Simulation summary

## GaAlBAs3 (Cm), (010) surface, 9.4 Å film
PBEsol results
electron affinity: 4.44 eV

## monoclinic Bi$_{2}$In$_{2}$Sb$_{2}$Te$_{9}$ (Cm, No. 8), atomically thin sheet, 2L
r2SCAN results
remark: doubtful
electron affinity: 4.88 eV

## Sr2AsCl (R-3m), (11-20) surface, 8.9 Å film
HSE06 results
electron affinity: 2.32 eV

## Ti2SnO6 (P-31m), (10-10) surface, 13.0 Å film
LDA results
electron affinity: 5.30 eV